{"compound": "KZrF₅", "space_group": "No. 71", "system": "-1% (001) biaxial strain", "method": "DFT (PBEsol)", "calculated lowest direct band-gap energy E_dir [eV]": 6.137}
{"compound": "YAgS₂", "space_group": "No. 25", "method": "SevenNet-l3i5 (machine-learned potential)", "cell volume per atom [A^3/atom]": 21.2}